{"formula": "sanmartinite (ZnWO4)", "xc": "r2SCAN+D4", "formation energy [eV/atom]": -2.17, "observed": "formation enthalpy -293 kcal/mol (298 K)"}
{"formula": "In6S7", "sg": "P21/m", "xc": "rVV10", "formation energy [eV/atom]": -0.57}